| compound | symmetry | functional | remark | enthalpy of mixing ΔH<sub>mix</sub> from the Pma2 end members Rb<sub>2</sub>FCl and K<sub>2</sub>FCl [meV/atom] |
|---|---|---|---|---|
| Rb3KF2Cl2 | Pm, monoclinic | PET-MAD-S 1.6 (machine-learned potential) | doubtful: the cell and its end members may not have kept one structure | 12.52 |